Computed values

MACE-MPA-0 (machine-learned potential) predicts that NbTiSr2O6 in P4/mmm, #123 (biaxially strained by -1.6% in the (110) plane) has a cell volume per atom of 12.7 A^3/atom.